DFT results

[r2SCAN+U] CaV4O10 (Pmm2): mean vibrational wavenumber of the Ca sublattice = 209 cm-1, mean vibrational wavenumber of the V sublattice = 366 cm-1
[r2SCAN+rVV10] AgSbS₂ (Pnma, orthorhombic): mean vibrational wavenumber of the Ag sublattice = 70 cm-1, mean vibrational wavenumber of the Sb sublattice = 106 cm-1, mean vibrational wavenumber of the S sublattice = 225 cm-1